Computed values

Within r²SCAN fit to orders, ScCrO3 (Pnma) (transition: Néel) is found to have a mean-field Néel temperature T_N from energy mapping of 94 K, a Curie-Weiss temperature from energy mapping of -82 K, a width of the magnon spectrum from mapping the energies of magnetic orders onto a spin model of 18 meV and a magnon velocity from energy mapping of 5.7 km/s.